DFT results

r2SCAN+rVV10//rev-vdW-DF2 run on MoOCl4 adsorbed on Si-terminated hexagonal MoSi2(10-11) (remark: the same calculation in rev-vdW-DF2 missed its lab check) finished: adsorption energy, with more negative values meaning stronger binding = -3.83 eV, formation energy w.r.t. Mo(s) + HCl(g) + H2O(g) + H2(g) = -4.52 eV
ωB97M-V//r2SCAN+rVV10 run on OH adsorbed on Si(100)-(2×1), with one OH and one H on each dimer, and every OH on the same side of the row, 0.85 intact molecules per nm² (remark: not checked against measurements; at best metastable, as a reacted form is lower in r2SCAN+rVV10; a bond of the surface opens) finished: Ead (negative values indicate attraction to the surface) = -2.67 eV